Simulation summary

| crystal | space group | case | theory | result |
|---|---|---|---|---|
| Ag3Cu2 | R-3m | - | DFT-r2SCAN | cell parameter a 2.796 Å; length of lattice vector c 33.49 Å |
| Ba3ZnN2O | P4/mmm | Si substituting for N, 1 in 8 | DFT-r2SCAN | cell parameter a 4.145 Å; length of lattice vector c 9.447 Å; average distance from the dopant site to its nearest neighbor 2.165 Å; change in average atomic volume 4.961 % |
| magnesium titanium nitride MgTi₅N₆ | C2/m | substitutional Zr impurity at the Ti site (ZrTi) (site 3 of 3), 1 in 15 | DFT-r2SCAN | cell parameter a 5.221 Å; lattice parameter b 9.036 Å; length of lattice vector c 5.219 Å; mean dopant–neighbour distance over the 6 closest atoms 2.179 Å; change in average atomic volume 1.839 % |
| In₃AlPAs₃ | Pm | - | DFT-r2SCAN | cell parameter a 7.272 Å; lattice parameter b 4.208 Å; length of lattice vector c 7.290 Å |
| Ag2AlBS4 | I-4 | Ga substituting for B, 1 in 5 | DFT-r2SCAN | cell parameter a 5.616 Å; length of lattice vector c 9.712 Å; mean dopant–neighbour distance over the 4 closest atoms 2.261 Å; change in average atomic volume 2.698 % |
| titanium nickel silicide Ti₂Ni₃Si₄ | P3̄m1 | - | DFT-r2SCAN | cell parameter a 3.809 Å; length of lattice vector c 10.06 Å |
| MgPb₃Se₂Te₂ | R3m | substitutional Sb impurity at the Se site (SbSe) (next to 3 Mg and 3 Pb), 1 in 8 | DFT-r2SCAN | cell parameter a 4.393 Å; mean dopant–neighbour distance over the 6 closest atoms 3.075 Å; change in average atomic volume 0.786 % |
| hafnium zirconium gallium oxide HfZr₁₉Ga₁₂O₄ | Amm2 | - | DFT-r2SCAN | cell parameter a 11.41 Å; lattice parameter b 13.92 Å; length of lattice vector c 8.036 Å |